Q: What does rev-vdW-DF2//r2SCAN+rVV10 give for the reaction Ru(EtCp)2 → C14H17Ru* + H* (by C-H scission; Ru(EtCp)2 = bis(ethylcyclopentadienyl)ruthenium) at a full inhibitor layer of thiophene (bound by thiophene → C4H4S*; 2.5 per nm²), less one molecule per cell, on bare Ru(0001) (1.57 nm² cell) (remark: not checked against measurements)?
A: The E(adsorbed products) − E(separated reactants) is -0.52 eV.

Q: What does RPBE//rev-vdW-DF2 give for the bond scission of adsorbed AlH2(CH3) that gives AlH2* and CH3* on the Al-terminated (100) surface of RuAl (remark: this method puts whole depositions too far uphill)?
A: The energy of reaction with all species adsorbed separately is 0.42 eV.

Task: estimate the rev-vdW-DF2 on r2SCAN+rVV10 geometries result for the reaction Al-N + H2 → Al-H + H-N of one molecule with one Al-N bond in a-AlN (lowest value found among bonds of this type) (remark: the same calculation in r2SCAN+rVV10 missed its lab check on reaction energies; a learned potential made the glass; the search is unsure in glasses with a metal; the attacked bond doesn't fully break).
Answer: ΔE_rxn (vs. free molecule + empty glass, negative = favourable) -0.77 eV

Q: What does rev-vdW-DF2//r2SCAN+rVV10 give for the reaction O-H* + HfCp2Me2 → O-Hf(C5H5)2Me* + CH4 (HfCp2Me2 = bis(cyclopentadienyl)dimethylhafnium) at a full inhibitor layer of acetylacetone (enol) (bound by Hacac + OH* → C5H7O2* + H2O; 3.3 per nm²), less one molecule per cell, on amorphous HfO2 with 6.7 OH per nm² (1.19 nm² cell) (remark: not checked against measurements; one patch of a glass that a learned potential made)?
A: The E(adsorbed products) − E(separated reactants) is 0.79 eV.

Q: What does RPBE//rev-vdW-DF2 give for the surface reaction cyclo[CH(SiH3)CHCHCHCH](ads) → cyclo[CH(SiH2)CHCHCHCH](ads) + H(ads) on NiSi(111) with mixed Ni/Si termination (remark: not checked against measurements)?
A: The energy of reaction with all species adsorbed separately is -0.63 eV.

Task: estimate the RPBE//rev-vdW-DF2 result for the reaction C2H5* + O* → CH3CH* + OH* on Rh(111) (remark: not checked against measurements).
Answer: energy of reaction with all species adsorbed separately 0.09 eV

Task: estimate the r2SCAN+rVV10 result for the reaction hexyne → C6H10(HO)* (in which the surface's Si-O bond parts, with what it took from the surface in brackets; hexyne = 3-hexyne) on amorphous SiO2 with 4.1 OH per nm² (1.45 nm² cell) (remark: not checked against measurements; one patch of a glass that a learned potential made; the slab has a lower form).
Answer: E(adsorbed products) − E(separated reactants), with the surface annealed -0.95 eV

Q: What does RPBE//rev-vdW-DF2 give for SiClI2* dissociation to SiClI* + I* over the hexagonal MoSi2(10-11) surface with Si termination (remark: not checked against measurements; the surface itself rearranges)?
A: The energy of reaction with all species adsorbed separately is -0.79 eV.

Task: estimate the optB88-vdW//r2SCAN+rVV10 result for the reaction phenol → OPh* + H* (by O-H scission) on bare W(110) (1.13 nm² cell) (remark: not checked against measurements).
Answer: E(adsorbed products) − E(separated reactants) -3.52 eV

Task: estimate the r2SCAN+rVV10//rev-vdW-DF2 result for the surface dissociation step CH2NCH* + * → CHNCH* + H* on Al/Co-terminated CoAl(110) (remark: not checked against measurements; the slab's lower magnetic state isn't used).
Answer: energy of reaction with all species adsorbed separately 0.03 eV

Q: What does rev-vdW-DF2 give for the reaction Co(CH3NC(CH2)NCH3)(Me-amd)* → Co(Me-amd)* + CH3NC(CH2)NCH3* on Si-terminated CoSi2(111) (Me-amd: N,N'-dimethylacetamidinate) (remark: this method puts whole depositions too far uphill)?
A: The energy of reaction with all species adsorbed separately is -0.54 eV.

Q: What does optB88-vdW//rev-vdW-DF2 give for N(CH3)2(ads) → CH3NCH2(ads) + H(ads) on Si-terminated Mo3Si(110) (remark: not checked against measurements)?
A: The energy of reaction with all species adsorbed separately is 0.44 eV.

Task: estimate the r2SCAN+rVV10 result for the reaction C3H7Cl2Si* + H2 → C3H8Cl2Si + H* at a full inhibitor layer of trichloro(propyl)silane (bound by Si(nPr)Cl3 + H* → SiC3H7Cl2* + HCl; 2.6 per nm²) on amorphous Si3N4, surface groups: 4.3 NH2/nm² + 4.3 NH/nm² (1.16 nm² supercell) (remark: this method missed its lab check on layers' densities and losses; its edge-sharing tetrahedra may be unusually reactive; one patch of a glass that a learned potential made; the slab has a lower form).
Answer: E(adsorbed products) − E(separated reactants) 0.56 eV, reaction energy from the separated reactants to the separated products 1.14 eV and desorption energy of the gaseous by-product 0.58 eV

Task: estimate the optB88-vdW//rev-vdW-DF2 result for AlH3I(ads) → AlH2I(ads) + H(ads) on Al-terminated Al3Ti(110) (remark: this method puts whole depositions too far uphill).
Answer: energy of reaction with all species adsorbed separately -0.10 eV

Task: estimate the HSE06-D3(BJ)//r2SCAN+rVV10 with a ωB97M-V cluster correction result for the reaction Cl* + H* → HCl(g) (recombinative desorption) at the two atoms of one dimer (Ge-Cl and Sn-H) on otherwise H-passivated Ge(001)-2×1 surface (2.56 nm² surface cell) (remark: not checked against measurements).
Answer: E_rxn to fully separated products 1.81 eV, energy change of reaction up to the adsorbed products 1.48 eV and desorption energy of the gaseous product 0.33 eV

Task: estimate the optB88-vdW//rev-vdW-DF2 result for the reaction NH3* + O* → NH2* + OH* on Al-terminated θ-CuAl2(001) (remark: not checked against measurements).
Answer: energy of reaction with all species adsorbed separately 0.34 eV